LuVBi$_2$ [P$\bar{3}$m1] by r2SCAN+rVV10 -> atomic volume 26.8 Å3/atom
Mg$_2$Ga$_2$S$_5$ [P$\bar{3}$m1] by r2SCAN+rVV10 -> atomic volume 19.9 Å3/atom
MgPO$_4$ [P$\bar{1}$], ISPIN = 1 by r2SCAN+U -> atomic volume 11.3 Å3/atom
BNO$_4$ [P2$_1$/c] by r2SCAN+rVV10 -> atomic volume 11.8 Å3/atom
Ni8Pt [I4/mmm] by r2SCAN -> atomic volume 11.1 Å3/atom
WMo$_2$O$_7$ [P2$_1$/c] by r2SCAN+rVV10 -> atomic volume 11.3 Å3/atom
CuMgFeO$_3$ [P2/m] by r2SCAN+U -> atomic volume 10.7 Å3/atom
InTiIrO$_5$ [Cc] by r2SCAN+U -> atomic volume 11.5 Å3/atom